Simulation summary

Q: What does r2SCAN+rVV10 give for KAg₂BS₃ (space group Cmc2₁)?
A: The net magnetic moment is 0.0 μB/atom.

Task: estimate the r2SCAN+rVV10 result for SrHf2O4F2 (space group Immm).
Answer: density 8.24 g/cm³ and cohesive energy 6.95 eV/atom